{"formula": "TaMg2N3", "sg": "C2/m", "case": "Mo at the Ta position, 1-in-6 replacement", "xc": "optB86b-vdW", "remark": "doubtful: it includes the strain energy of another functional's geometry", "substitutional energy [eV]": 2.87}